First-principles data

With HSE06 on r2SCAN+rVV10 geometries, we obtain for Sc-substituted m-phase ZrO2 (P21/c) with a Sc cation fraction of 6.25% and a compensating O-vacancy fraction of 1.56% (fully relaxed Zr30Sc2O63 supercell, one special quasi-random structure) (remark: not checked against measurements) an energy relative to the polar Pca21 phase of -63.8 meV per formula unit.
Calculations on monoclinic (P21/c) ZrO2 with Ge on 6.25% of the cation sites (stress-free, one quasi-random Zr30Ge2O64 cell) with LDA (remark: not checked against measurements) yield an energy relative to the polar Pca21 phase of -34.7 meV per formula unit.